Cs3CuRhO5 [#12]
functional: r2SCAN
net magnetization: 0.0 μB/atom

LiOCN [R3m], compare: mixture
functional: BEEF-vdW
E_f (BEEF-vdW): -1.032 eV atom⁻¹
BEEF-vdW ensemble standard deviation of the formation energy: 0.125 eV atom⁻¹
ensemble spread of the energy of decomposition into competing phases: 21 meV atom⁻¹
fraction of the ensemble in which it is lower in energy than the mixture of competing phases: 0.0 %

LiScIr2H6 [#225]
functional: r2SCAN
E_form: -0.4 eV atom⁻¹

LiInP2Se6 [#163]
functional: HSEsol
calculated minimum direct energy gap: 2.26 eV
crystal density: 4.53 g/cm³
energy above the convex hull of competing phases: -36 meV atom⁻¹

RbLuF4 [#11]
functional: PBEsol
crystal density: 6.53 g/cm³

Cs2Zn3TeS3 [Cc]
functional: r²SCAN+rVV10
cell volume per atom: 27 Å3/atom

Cu5O2(SeO3)2Cl2 [P-1]
functional: r2SCAN
crystal density: 4.60 g/cm³
energy above the convex hull of competing phases: -11 meV atom⁻¹
cohesive energy per atom: 3.72 eV atom⁻¹

CdFeO3 [#62]
functional: r²SCAN+U
cell volume per atom: 11 Å3/atom